DFT results

formula	system	method	remark	result
amorphous InGaZnO4 of low density (5.24 g/cm³)	O atom (bonded to 1 In, 1 Ga and 1 Zn; 3.55 Å from the defect) at interstitial H (charge -1; as a hydroxyl; nearest metals Zn at 2.4 Å, In at 2.6 Å, In at 3.0 Å, Ga at 3.2 Å and Ga at 3.2 Å)	HSE06 on r2SCAN geometries	such values missed their lab check; a learned potential made the glass; metals trap two of the electrons, and in HSE06 such forms are almost never as stable as charge +1; includes a lasting rearrangement of the glass	nuclear quadrupole coupling constant C_Q of ¹⁷O 5.89 MHz
amorphous In-Ga-Zn oxide (In:Ga:Zn = 5:1:3)	O atom (bonded to 2 In, 1 Ga and 1 Zn; 2.69 Å from the defect) at interstitial H (charge -1; as H on metal; nearest metals Zn at 1.7 Å, In at 2.0 Å, In at 3.0 Å, Zn at 3.1 Å and In at 3.5 Å)	DFT-r2SCAN	such values missed their lab check; a learned potential made the glass; usually not the lowest form at this charge; the sign means little, as η is near 1	nuclear quadrupole coupling constant C_Q of ¹⁷O 2.37 MHz; quadrupolar asymmetry 0.94